Simulation summary

crystal & space group & system & theory & remark & result \\
\hline
In3Sb3SeTe8 & Cm & +1.6% biaxial strain in the (001) plane, other dimensions held & PBE+D3(BJ) & - & E(ε) − E(0) 4.438 meV/atom; average of the two in-plane principal stresses (tension taken as positive) 1.430 GPa \\
MnFe & P4/mmm & -4.5% biaxial strain in the (100) plane & GGA-PBEsol & doubtful & cell volume per atom 9.5 Å³/atom \\